DFT results

When tetragonal (P42/nmc) Hf0.5Zr0.5O2 with Ba on 3.12% of the cation sites and compensating vacancies on 1.56% of the O sites (clamped to the polar phase's (001) plane at 0% biaxial strain, in its own lowest orientation, one quasi-random Zr16Hf15BaO63 cell) is calculated with LDA (remark: not checked against measurements; the tetragonal cell is distorted, and is tetragonal only on average), the shortest pseudocubic lattice parameter is 4.999 Å, the intermediate pseudocubic lattice parameter is 5.066 Å and the long-axis lattice parameter of the pseudocubic cell is 5.217 Å.